Q: What does r2SCAN give for KNaZnO2 [C2/c]?
A: The energy separation between the two highest valence bands is 0.00 eV.

Task: estimate the r2SCAN result for orthorhombic CaGeO$_3$ perovskite.
Answer: energy separation between the two highest valence bands 0.00 eV

Q: What does r²SCAN+rVV10 give for (SCl3)(AsF6) [P212121]?
A: The energy separation between the two highest valence bands is 0.00 eV.

Task: estimate the r²SCAN+rVV10 result for CsMg3ZnAs3 [Pmm2].
Answer: energy separation between the two highest valence bands 0.01 eV

Q: What does r2SCAN give for LiNbSeS [#164]?
A: The energy separation between the two highest valence bands is 0.56 eV.

Task: estimate the r²SCAN+rVV10 result for ordered Sr$_{0.5}$Ca$_{2.5}$P$_2$ [#12].
Answer: energy separation between the two highest valence bands 0.73 eV

Q: What does r²SCAN+rVV10 give for C$_{19}$H$_{14}$F$_3$N$_3$ [#2]?
A: The energy separation between the two highest valence bands is 0.06 eV.

Task: estimate the r2SCAN result for MgZrSe$_2$ [#194].
Answer: energy separation between the two highest valence bands 0.00 eV

Task: estimate the r²SCAN+rVV10 result for C$_6$H$_3$Cl$_2$OTl [#14].
Answer: energy separation between the two highest valence bands 0.00 eV

Task: estimate the r2SCAN result for CaBiF$_5$ [#14].
Answer: energy separation between the two highest valence bands 0.00 eV

Q: What does r2SCAN give for Nd$_4$B$_4$O$_{11}$F$_2$ [#15]?
A: The energy separation between the two highest valence bands is 0.00 eV.

Task: estimate the r2SCAN result for HfS$_2$ [#11].
Answer: energy separation between the two highest valence bands 0.45 eV

Q: What does r²SCAN+rVV10 give for AgMgGaTe3 [Cm]?
A: The energy separation between the two highest valence bands is 0.44 eV.

Q: What does r²SCAN+rVV10 give for KLi$_3$Ca$_4$Cl$_{12}$ [#204]?
A: The energy separation between the two highest valence bands is 0.00 eV.

Q: What does r2SCAN give for spinel MgSc$_2$S$_4$?
A: The energy separation between the two highest valence bands is 0.00 eV.

Task: estimate the r²SCAN+rVV10 result for MoTeSe [#164].
Answer: energy separation between the two highest valence bands 0.70 eV

Task: estimate the r²SCAN+rVV10 result for C$_4$H$_4$N$_2$ [#33].
Answer: energy separation between the two highest valence bands 0.00 eV

Q: What does r2SCAN give for LaScO2Te [Cmcm]?
A: The energy separation between the two highest valence bands is 0.06 eV.

Task: estimate the r²SCAN+rVV10 result for LiBaDyTe$_3$ [#63].
Answer: energy separation between the two highest valence bands 0.01 eV

Task: estimate the r²SCAN+rVV10 result for KSbP$_2$Se$_6$ [#4].
Answer: energy separation between the two highest valence bands 0.02 eV

Q: What does r²SCAN+rVV10 give for C$_{28}$H$_{16}$Br$_4$N$_4$ [#2]?
A: The energy separation between the two highest valence bands is 0.02 eV.

Q: What does r²SCAN+rVV10 give for NaZn$_2$InTe$_4$ [#121]?
A: The energy separation between the two highest valence bands is 0.00 eV.

Task: estimate the r²SCAN+rVV10 result for SnPTe$_3$ [#7].
Answer: energy separation between the two highest valence bands 0.04 eV

Q: What does r2SCAN give for Al$_5$C$_3$N [#186]?
A: The energy separation between the two highest valence bands is 0.00 eV.

Q: What does r²SCAN+rVV10 give for Cs2LiAgSe2 [Ibam]?
A: The energy separation between the two highest valence bands is 0.05 eV.

Q: What does r2SCAN give for NaClF$_4$ [#119]?
A: The energy separation between the two highest valence bands is 0.61 eV.

Q: What does r2SCAN give for Cs$_6$PoO$_6$ [#148]?
A: The energy separation between the two highest valence bands is 0.00 eV.

Q: What does r2SCAN give for CdGa$_4$P$_4$S [#160]?
A: The energy separation between the two highest valence bands is 0.00 eV.

Q: What does r2SCAN give for FrCu$_3$O$_2$ [#164]?
A: The energy separation between the two highest valence bands is 0.00 eV.

Q: What does r²SCAN+rVV10 give for K2ZrI4Cl2 [C2/m]?
A: The energy separation between the two highest valence bands is 0.23 eV.

Task: estimate the r2SCAN result for RbLiPbO$_3$ [#11].
Answer: energy separation between the two highest valence bands 0.07 eV

Q: What does r²SCAN+rVV10 give for C$_{10}$H$_{13}$NO [#4]?
A: The energy separation between the two highest valence bands is 0.00 eV.